Simulation summary

| Compound | Space group | Functional | Absorption cross section per particle volume (C_abs/V) for a small sphere immersed in water, 400 to 700 nm [μm²/μm³] | Absorption cross section per particle volume (C_abs/V) for a small sphere immersed in water, 700 to 1350 nm [μm²/μm³] |
|---|---|---|---|---|
| Y3Pt2Au | P4/mmm | r²SCAN | 30 | 7.4 |